{"compound": "ScN", "space_group": "Fm-3m", "system": "under (110)[1-10] shear, all other stress components relaxed", "method": "DFT-r2SCAN", "remark": "past the first instability in r2SCAN", "minimum Sc–N distance at maximum stress among atoms that are neighbors in the unstrained crystal [angstrom]": 2.1, "maximum Sc–N bond length at peak stress (bonds as defined in the unstrained crystal) [angstrom]": 2.71}